Calculated properties

Calculations on AmCs2Br6 (No. 164) with r²SCAN+rVV10 yield a m_e* (DOS) of 3.3 mₑ, an effective density of states at the conduction band edge at 300 K of 1.5e+20 cm⁻³, a CB1–CB2 separation within the CBM spin channel of 0.05 eV, an energy separation to the opposite-spin conduction band minimum of 2.54 eV, an effective mass of holes of 1.5 mₑ and a density of states effective mass of holes of 1.1 mₑ.

With r²SCAN, we obtain for Pd3CuSe6 (No. 146) (remark: metallic, and in good metals electrons carry most of the heat) a Pugh ratio (K/G) of 3.91, a P-wave velocity V_P of 4.27 km s⁻¹, a shear-wave speed c_s of 1.86 km s⁻¹, an average sound velocity of 2.10 km s⁻¹, a Debye temp. of 231 K and a κ_ph,min of 0.60 W/(m K).

With r²SCAN, we obtain for GaPd2La (No. 62) an interband contribution to ε_2 at 3 eV of 12 and an interband contribution to ε_2 at 5 eV of 6.7.

Calculations on CuBiGe2S6 (No. 15) with r²SCAN yield a mean Bader basin volume V_Bader of Bi of 22.7 Å^3, a mean Bader basin volume V_Bader of Cu of 15.0 Å^3, a mean Bader basin volume V_Bader of Ge of 13.5 Å^3 and a mean Bader basin volume V_Bader of S of 27.6 Å^3.

With r²SCAN+rVV10 shifted to the HSE06 gap, we obtain for C12H16AgBF4N4O2 (P-4) a refractive index in the long-wavelength limit of 1.56, an ε_inf of 2.45, a n at 589 nm of 1.58, a zero-frequency electronic birefringence Δn(0) of 0.077, a birefringence (λ = 589 nm) of 0.082 and a V_d of 56.

Calculations on CdYCsBr6 (No. 149) with r²SCAN+rVV10 yield an effective mass of holes in the a–b plane of 5.1 mₑ and an effective hole mass along the crystallographic c axis of 26 mₑ.

Calculations on PaCaBr6 (No. 12) with r²SCAN+rVV10 yield a formation energy per atom of -1.90 eV atom⁻¹.

Calculations on MoKCs2Br6 (No. 225) with r²SCAN+U+rVV10 yield a calculated E_g (direct) of 3.30 eV.

Calculations on Fr2PoBr2Cl4 (No. 139) with r²SCAN+rVV10 yield a V_zz at the Fr nucleus of 1.99 ×10²¹ V/m², a η_Q(Fr) of 0.00, a V_zz at the Po nucleus of -21.0 ×10²¹ V/m², a η_Q(Po) of 0.00, a V_zz at the Br nucleus of 32.3 ×10²¹ V/m² and a η_Q(Br) of 0.00.

Calculations on LaAcAs2O8 (No. 119) with HSE yield a calculated band gap of 5.94 eV.

With r²SCAN+rVV10, we obtain for C12H8MnN10 (No. 2) an elastic stiffness constant C24 of -5.3 GPa, an elastic stiffness constant C25 of -4.3 GPa, an elastic stiffness constant C26 of 2.0 GPa, an elastic stiffness constant C34 of -4.0 GPa, an elastic stiffness constant C35 of -0.8 GPa and an elastic stiffness constant C36 of 2.6 GPa.

With r²SCAN + SOC, we obtain for AuLi5O4 (No. 12) a r2SCAN E_g w/ SOC of 2.46 eV.

Calculations on RhCoMo2 (No. 47) with r²SCAN yield a maximum sphere-projected spin moment of 1.41 μ_B.

With r²SCAN, we obtain for Bi2AgF8 (No. 12) a number of 2p electrons per fluorine atom in filled states of 5.6 and a mean energy of the filled fluorine 2p states measured from the valence band edge of -2.68 eV.

Calculations on In5Hf3 (No. 65) with r²SCAN yield a mean Bader basin volume V_Bader of Hf of 18.5 Å^3 and a mean Bader basin volume V_Bader of In of 23.6 Å^3.

Calculations on K2TlTaO4 (Fmm2) with r²SCAN yield a m_e* (DOS) of 2.6 mₑ, an effective density of states at the conduction band edge at 300 K of 1e+20 cm⁻³, an energy separation to the next conduction band of 1.06 eV, an effective mass of holes of 2.8 mₑ, a density of states effective mass of holes of 3.0 mₑ and an effective valence band density of states (300 K) of 1.3e+20 cm⁻³.

With r²SCAN, we obtain for sulvanite NbCu3S4 (No. 215) a number of 3d electrons per copper atom in filled states of 9.7, a mean energy of the filled copper 3d states measured from the valence band edge of -2.11 eV, a number of 4d electrons per niobium atom in filled states of 4.2, a number of 3p electrons per sulfur atom in filled states of 4.6 and a mean energy of the filled sulfur 3p states measured from the valence band edge of -3.48 eV.

Calculations on FrNaAg2Po2 (P-3m1) with r²SCAN+rVV10 yield a V_zz at the Ag nucleus of 4.05 ×10²¹ V/m², a η_Q(Ag) of 0.00, a V_zz at the Po nucleus of -24.8 ×10²¹ V/m² and a η_Q(Po) of 0.00.

In experiments on La3LiSiS7 (P63), the density is 4.218 g/cm³ (hexagonal, calculated from lattice parameters). With r²SCAN, we obtain for La3LiSiS7 (No. 173) an energy above the ground-state hull of 0.0 meV atom⁻¹, a cohesive energy of 5.26 eV atom⁻¹ and a calculated density of 4.15 g cm⁻³.

Calculations on CaLa2Au6 (P6/mmm) with r²SCAN yield a formation energy per atom of -0.83 eV atom⁻¹.

Calculations on BaMgBe2B2O6F2 (No. 165) with r²SCAN yield a mean Bader basin volume V_Bader of Ba of 21.8 Å^3, a mean Bader basin volume V_Bader of Mg of 4.7 Å^3, a mean Bader basin volume V_Bader of Be of 1.4 Å^3, a mean Bader basin volume V_Bader of B of 1.5 Å^3, a mean Bader basin volume V_Bader of O of 13.8 Å^3 and a mean Bader basin volume V_Bader of F of 12.6 Å^3.

With r²SCAN, we obtain for Rh5Fe4Mg (No. 123) a number of 3d electrons per iron atom in filled states of 6.4, a DOS-weighted average of E − E_F over occupied Fe 3d states of -4.10 eV, a number of 4d electrons per rhodium atom in filled states of 8.5 and a DOS-weighted average of E − E_F over occupied Rh 4d states of -3.08 eV.

With r²SCAN, we obtain for HoRhSi (Pnma) a real dielectric function ε_1(633 nm) of 5.6 and an imaginary relative permittivity (2nk) at 633 nm of 13.

Calculations on AuPd6Sb (No. 187) with r²SCAN yield a Drude plasma frequency of 2.93 eV, a root-mean-square Fermi velocity of 3.39 ×10⁵ m/s, a bulk resistivity × electron mean free path of 22.1 ×10⁻¹⁶ Ω m², a minimum plasma frequency of 2.72 eV, a largest principal plasma frequency of 3.32 eV and a figure of merit ρλ along the optimal transport axis of 19.1 ×10⁻¹⁶ Ω m².

Calculations on Al4CaSi2O11 (No. 9) with r²SCAN yield an electron band mass of 0.45 mₑ.

Calculations on PaLiNa2S4 (No. 10) with r²SCAN yield a number of 6d electrons per protactinium atom in filled states of 2.8, a number of 5f electrons per protactinium atom in filled states of 1.7, a mean energy of the filled protactinium 5f states measured from the valence band edge of -1.03 eV, a number of 3p electrons per sulfur atom in filled states of 4.7 and a mean energy of the filled sulfur 3p states measured from the valence band edge of -1.52 eV.

With r²SCAN, we obtain for Be2BaGe2O7 (No. 31) an electron effective mass along b of 0.45 mₑ, an electron effective mass m_e* along the c direction of 0.45 mₑ and an effective mass of electrons along the crystallographic a axis of 0.47 mₑ.

Calculations on C9H15N3O (No. 2) with r²SCAN+rVV10 yield an energy above the ground-state hull of 143 meV atom⁻¹, a cohesive energy of 4.52 eV atom⁻¹ and a calculated density of 1.35 g cm⁻³.

Calculations on Mn2SbAs (P-6m2) with r²SCAN yield a formation energy per atom of -0.30 eV atom⁻¹.

Calculations on ScY5N6 (No. 12) with HSE yield a calculated E_g (direct) of 1.58 eV and a calculated band gap with SOC of 1.05 eV.

Calculations on La2AgZn4Al3 (P-4m2) with r²SCAN yield a number of 3d electrons per zinc atom in filled states of 9.9, a DOS-weighted average of E − E_F over occupied Zn 3d states of -7.40 eV, a number of 3p electrons per aluminum atom in filled states of 2.9 and a DOS-weighted average of E − E_F over occupied Al 3p states of -2.32 eV.

With r²SCAN, we obtain for Au5Sr (No. 191) a wavelength at the reflectance minimum of 660 nm and a reflectivity at the dip wavelength of 61 %.